Computed values

We ran r2SCAN on an O atom (bonded to 1 In and 2 Ga; to 2 In and 2 Ga without the defect; 3.62 Å from the defect) at interstitial H (charge +1; as a hydroxyl; nearest metals Zn at 2.2 Å, Zn at 2.4 Å, Zn at 2.7 Å, In at 2.7 Å and In at 2.9 Å) in InGaZnO4 (amorphous) (remark: such values missed their lab check; a learned potential made the glass) and found that its electric quadrupole coupling constant C_Q of the O-17 nucleus is -3.26 MHz and its quadrupolar asymmetry parameter η_Q is 0.67.